DFT results

compound & symmetry & theory & Kurtz–Perry effective second-harmonic generation coefficient d$_{KP}$ [pm/V] & largest second-harmonic generation d coefficient for all-parallel polarisations [pm/V] \\
\hline
SrCu2F8 & I422 & r2SCAN & 0.00 & 0.00 \\